Y2Rh4PtB4 (space group Fmmm); r2SCAN meta-GGA; elastic stiffness C11 383 GPa; elastic stiffness C12 105 GPa; elastic stiffness C13 110 GPa; elastic stiffness C22 289 GPa; elastic stiffness C23 156 GPa; elastic stiffness C33 378 GPa
C$_{6}$H$_{16}$Cl$_{2}$N$_{2}$O$_{3}$ (space group No. 4); r²SCAN+rVV10; elastic stiffness C11 25.8 GPa; elastic stiffness C12 19.9 GPa; elastic stiffness C13 14.4 GPa; elastic stiffness C22 38.0 GPa; elastic stiffness C23 20.0 GPa; elastic stiffness C33 21.5 GPa
Y$_{4}$As$_{2}$PS (space group No. 10); r2SCAN meta-GGA; elastic stiffness C46 18.7 GPa
Nb$_{2}$MnCa$_{2}$O$_{8}$ (space group No. 15); r²SCAN+U; elastic stiffness C11 152 GPa; elastic stiffness C12 90.0 GPa; elastic stiffness C13 74.8 GPa; elastic stiffness C22 159 GPa; elastic stiffness C23 105 GPa; elastic stiffness C33 236 GPa
BaSr2Mg3 (space group P4/mmm); r2SCAN meta-GGA; elastic stiffness C11 26.3 GPa; elastic stiffness C12 15.8 GPa; elastic stiffness C13 15.1 GPa; elastic stiffness C33 27.9 GPa; elastic stiffness C44 18.6 GPa; elastic stiffness C66 20.2 GPa
PtY$_{6}$Te$_{3}$Se$_{2}$ (space group No. 12); r²SCAN+rVV10; elastic stiffness C11 144 GPa; elastic stiffness C12 24.1 GPa; elastic stiffness C13 32.0 GPa; elastic stiffness C22 119 GPa; elastic stiffness C23 64.9 GPa; elastic stiffness C33 106 GPa
Pt$_{2}$MnTe$_{6}$ (space group No. 12); r²SCAN+rVV10; elastic stiffness C44 24.8 GPa; elastic stiffness C55 7.6 GPa; elastic stiffness C66 8.3 GPa; elastic stiffness C15 -2.8 GPa; elastic stiffness C25 5.8 GPa; elastic stiffness C35 6.1 GPa
CrMnK$_{3}$O$_{8}$ (space group No. 160); r2SCAN meta-GGA; elastic stiffness C11 48.6 GPa; elastic stiffness C12 20.6 GPa; elastic stiffness C13 19.1 GPa; elastic stiffness C33 66.0 GPa; elastic stiffness C44 16.1 GPa; elastic stiffness C14 -1.2 GPa